Calculations on Ga₃PAs₂ (space group P6₃mc) with DFT-r2SCAN yield a wavenumber of the lowest-lying optical phonon at the Brillouin zone centre (negative if imaginary) of 41.82 1/cm, a κ_l,avg (300 K) of 34.13 W/m·K, a κ_L perpendicular to c at 300 K of 37.88 W/m·K, a κ_ph ∥ c at 300 K of 26.63 W/m·K and an orientation-averaged phonon thermal conductivity at 300 K for isotopically pure material of 34.97 W/m·K.

Calculations on Cu₂HgBrCl₂I (space group P1) (under biaxial strain of +1.6% in the (001) plane) with PET-OMat-S (machine-learned potential) yield a wavenumber of the lowest-lying optical phonon at the Brillouin zone centre (negative if imaginary) of 32.86 1/cm.

With DFT-PBEsol, we obtain for α′-Ag3In (space group Pm-3m) (+1.8% shear strain between [110] and [001]) a wavenumber of the lowest-lying optical phonon at the Brillouin zone centre (negative if imaginary) of 96.39 1/cm.

Calculations on 1T-PtS₂ with vdW-DF3-opt2 (remark: doubtful: it relaxed to a cell whose proportions differ from the given one's by over 8%) yield a wavenumber of the lowest-lying optical phonon at the Brillouin zone centre (negative if imaginary) of 289.9 1/cm.

With DFT-PBEsol, we obtain for CaCu3B2 (space group P6/mmm) a wavenumber of the lowest-lying optical phonon at the Brillouin zone centre (negative if imaginary) of 147.1 1/cm.

Calculations on AgSeO₃ (space group P2₁/m) (fixed AgTeO₃ cell) with DFT-r2SCAN yield a wavenumber of the lowest-lying optical phonon at the Brillouin zone centre (negative if imaginary) of -303.1 1/cm.

Calculations on the Zr-Ru compound Zr₅Ru₃ (space group P4/mmm) (-2.25% [110] uniaxial strain, lateral dimensions fixed) with DFT-r2SCAN yield a wavenumber of the lowest-lying optical phonon at the Brillouin zone centre (negative if imaginary) of 62.84 1/cm.

With r²SCAN+D3(BJ), we obtain for Zr₂PbGeS₆Se₂ (space group Cm) (under biaxial strain of -0.5% in the (100) plane) a wavenumber of the lowest-lying optical phonon at the Brillouin zone centre (negative if imaginary) of 31.53 1/cm.

Calculations on B₃N₂Sb (space group P3m1) with DFT-PBEsol yield a wavenumber of the lowest-lying optical phonon at the Brillouin zone centre (negative if imaginary) of 84.97 1/cm.

With rVV10, we obtain for SnFBr (space group C2/m) (at 6 GPa) a wavenumber of the lowest-lying optical phonon at the Brillouin zone centre (negative if imaginary) of 47.69 1/cm.

Calculations on the Sr-La-Ag-Pb compound SrLaAg₂Pb₂ (space group P-3m1) with DFT-r2SCAN yield a wavenumber of the lowest-lying optical phonon at the Brillouin zone centre (negative if imaginary) of -28.44 1/cm.

With DFT-PBEsol, we obtain for the lanthanum silver antimonide LaAgSb₂ (space group P4/nmm) a wavenumber of the lowest-lying optical phonon at the Brillouin zone centre (negative if imaginary) of 53.99 1/cm.

With DFT-r2SCAN, we obtain for Rb₂SeF₄Br₂ (space group I4/mmm) a wavenumber of the lowest-lying optical phonon at the Brillouin zone centre (negative if imaginary) of 22.01 1/cm, an average high-frequency dielectric constant of 3.013, a long-wavelength index of refraction (isotropic average) of 1.736 and an optical anisotropy Δn (n_e − n_o) of 0.584.

Calculations on the titanium indium boride Ti₃InB (space group Pm-3m) with PET-MAD-S 1.6 (machine-learned potential) yield a wavenumber of the lowest-lying optical phonon at the Brillouin zone centre (negative if imaginary) of 157.1 1/cm.

With HSE12s, we obtain for the aluminum gallium telluride AlGaTe₃ (space group Cc) a wavenumber of the lowest-lying optical phonon at the Brillouin zone centre (negative if imaginary) of 38.02 1/cm.

With DFT (LDA), we obtain for Na2InGaTe4 (space group I-42m) a wavenumber of the lowest-lying optical phonon at the Brillouin zone centre (negative if imaginary) of 33.27 1/cm.